With PBEsol on HSE06 geometries, we obtain for C on O's site next to Si on Zr's site in monoclinic ZrO2 in P21/c (charge -1, spin 1/2, on the O site with 4 Zr at a mean 2.21 Å, about C1 symmetry, nucleus: Zr with 6 O at 2.03 to 2.35 Å and 1 C at 2.35 Å, 2.35 Å from the atom with the most spin) (remark: this charge is never the stable one; the isotropic part lacks core polarization) a ⁹¹Zr anisotropic hyperfine coupling constant b (A∥ = a + 2b) of -3.68 MHz.